Mn2Ga6P in Cmm2
functional: r²SCAN
D_calc: 5.91 g/cm³
energy relative to competing phases: 54 meV atom⁻¹
energy of cohesion: 3.18 eV per atom
electronic DOS g(E_F): 0.25 per eV per atom

InSbO3 in P21/c
functional: r²SCAN+rVV10
D_calc: 5.94 g/cm³
energy relative to competing phases: 136 meV atom⁻¹
energy of cohesion: 4.34 eV per atom

bismuth scandium oxide BiSc3O6 in Pcca
functional: r²SCAN+rVV10
D_calc: 5.62 g/cm³
energy relative to competing phases: 70 meV atom⁻¹
energy of cohesion: 6.43 eV per atom

Al2Sn3N4 in P3m1
functional: r²SCAN+rVV10
D_calc: 5.92 g/cm³
energy relative to competing phases: 103 meV atom⁻¹
energy of cohesion: 4.77 eV per atom
electronic DOS g(E_F): 0.10 per eV per atom

manganese zinc germanide Mn3Zn2Ge5 in Cmcm
functional: r²SCAN
D_calc: 6.32 g/cm³
energy relative to competing phases: 52 meV atom⁻¹
energy of cohesion: 3.25 eV per atom
electronic DOS g(E_F): 0.29 per eV per atom

calcium iron scandium oxide CaFeScO4 in P21/c
functional: r²SCAN+U
D_calc: 4.33 g/cm³
energy relative to competing phases: 14 meV atom⁻¹

scandium iridium sulfide ScIrS3 in P21/m
functional: r²SCAN+rVV10
D_calc: 6.02 g/cm³
energy relative to competing phases: 102 meV atom⁻¹
energy of cohesion: 5.47 eV per atom
electronic DOS g(E_F): 0.28 per eV per atom

Mg2Cd3Ge5P10 in I-4
functional: HSE
D_calc: 3.94 g/cm³
energy relative to competing phases: 0 meV atom⁻¹

AgNOF4 in P21/c
functional: r²SCAN
D_calc: 3.56 g/cm³
energy relative to competing phases: -56 meV atom⁻¹
energy of cohesion: 2.91 eV per atom

nickel indium oxide NiIn2O5 in P42/mbc
functional: r²SCAN+U
D_calc: 6.65 g/cm³
energy relative to competing phases: 86 meV atom⁻¹

strontium zirconium selenide Sr3ZrSe5 in C2/m
functional: r²SCAN
D_calc: 4.32 g/cm³
energy relative to competing phases: 31 meV atom⁻¹
energy of cohesion: 4.71 eV per atom

α-PbO2-type zinc fluoride
functional: r²SCAN+U
D_calc: 5.05 g/cm³
observed: ZnF2 (P42/mnm): density = 4.95 g/cm³ (298 K)